DFT results

Compound; Case; Functional; Remark; Result
MgZnO2 (Pmc21) with Zr on 3.12% of the Mg sites (6.6×10²⁰ cm⁻³); ordered alloy, periodic array of neutral dopants, at the undoped r2SCAN lattice, no spin-orbit coupling; TASK on r2SCAN geometries; the same calculation in HSE06 missed its lab check; "Burstein–Moss shift of the undoped host at the same electron concentration in the rigid-band approximation 1.032 eV; Drude effective mass of the dopant-free host with as many conduction electrons, modelled with rigid bands 0.515 mₑ; unscreened plasma energy Ep for an equal density of conduction electrons in the frozen band structure of the undoped crystal 1.88 eV"
cubic ZnS (F-43m) with I on 3.12% of the S sites (8.0×10²⁰ cm⁻³); periodic array of neutral dopants, at the undoped r2SCAN lattice, no spin-orbit coupling; HSE06 on r2SCAN geometries; this method missed its lab check; "Burstein–Moss shift of the undoped host at the same electron concentration in the rigid-band approximation 1.133 eV; Drude effective mass of the dopant-free host with as many conduction electrons, modelled with rigid bands 0.428 mₑ; unscreened plasma energy Ep for an equal density of conduction electrons in the frozen band structure of the undoped crystal 1.60 eV"
Hg-doped InP (F-43m, 6.25% of In sites substituted, 1.2×10²¹ cm⁻³); regular array of uncharged dopant atoms, r2SCAN+rVV10-optimized cell of the undoped host, spin-orbit effects omitted; HSE06 on r2SCAN geometries; this method missed its lab check; "ΔEBM (pristine host, rigid-band model, equal hole density) 0.536 eV; optical hole mass with EF shifted rigidly in the undoped host bands to give the same hole count 0.522 mₑ; unscreened plasma energy of the undoped host in the rigid-band approximation at the same hole concentration 1.80 eV"
CdTe (F-43m) at a substitutional Li doping level of 2.3×10²⁰ cm⁻³ (Cd-site dopant fraction x = 1.56%); regular array of uncharged dopant atoms, r2SCAN+rVV10-optimized cell of the undoped host, spin-orbit effects omitted; LAK on r2SCAN geometries; the same calculation in HSE06 missed its lab check; "ΔEBM (pristine host, rigid-band model, equal hole density) 0.164 eV; optical hole mass with EF shifted rigidly in the undoped host bands to give the same hole count 0.604 mₑ; unscreened plasma energy of the undoped host in the rigid-band approximation at the same hole concentration 0.718 eV"
GaAs (F-43m) at a substitutional Mn doping level of 6.9×10²⁰ cm⁻³ (Ga-site dopant fraction x = 3.12%); ordered neutral dopants, r2SCAN lattice parameters of the pristine host, site symmetry -43m, spin-orbit coupling neglected; r²SCAN; "the same calculation in HSE06 missed its lab check; the Fermi level is uncertain"; optical band gap widening 0.144 eV
CdTe (F-43m) with Al on 3.12% of the Cd sites (4.5×10²⁰ cm⁻³); periodic array of neutral dopants, at the undoped r2SCAN+rVV10 lattice, no spin-orbit coupling; r²SCAN; "the same calculation in HSE06 missed its lab check; the sampled k-points may miss some valleys"; "increase in the optical gap ΔEg,opt (undoped host, equal electron density in jellium) 1.101 eV; optical mass of the pristine host at the same free-electron density with compensating jellium 0.360 mₑ; unscreened free-carrier plasma energy of the undoped crystal with as many electrons and a uniform neutralising background 1.32 eV"
InSb (F-43m) at a substitutional Te doping level of 9.0×10²⁰ cm⁻³ (Sb-site dopant fraction x = 6.25%); regular array of uncharged dopant atoms, r2SCAN+rVV10-optimized cell of the undoped host, spin-orbit effects omitted; TASK on r2SCAN geometries; "the same calculation in HSE06 missed its lab check; the sampled k-points may miss some valleys"; "increase in the optical gap ΔEg,opt (undoped host, equal electron density in jellium) 1.194 eV; optical mass of the pristine host at the same free-electron density with compensating jellium 0.213 mₑ; unscreened free-carrier plasma energy of the undoped crystal with as many electrons and a uniform neutralising background 2.41 eV"
InGaZnO₄ (space group R3m) doped with 1.4×10²¹ cm⁻³ Sc on 11.1% of the Zn sites; periodically doped crystal, Ga and Zn segregated by layer, neutral dopants, cell held at the pristine r2SCAN size and shape, no spin-orbit interaction; TASK on r2SCAN geometries; the same calculation in HSE06 missed its lab check; "Burstein–Moss shift of the undoped host at the same electron concentration in the rigid-band approximation 1.265 eV; Drude effective mass of the dopant-free host with as many conduction electrons, modelled with rigid bands 0.476 mₑ; unscreened plasma energy Ep for an equal density of conduction electrons in the frozen band structure of the undoped crystal 1.99 eV"
InGaZnO₄ (space group R3m) doped with 1.4×10²¹ cm⁻³ Tl on 11.1% of the Zn sites; periodically doped crystal, Ga and Zn segregated by layer, neutral dopants, cell held at the pristine r2SCAN size and shape, no spin-orbit interaction; LAK on r2SCAN geometries; the same calculation in HSE06 missed its lab check; "Burstein–Moss shift of the undoped host at the same electron concentration in the rigid-band approximation 1.323 eV; Drude effective mass of the dopant-free host with as many conduction electrons, modelled with rigid bands 0.466 mₑ; unscreened plasma energy Ep for an equal density of conduction electrons in the frozen band structure of the undoped crystal 2.01 eV"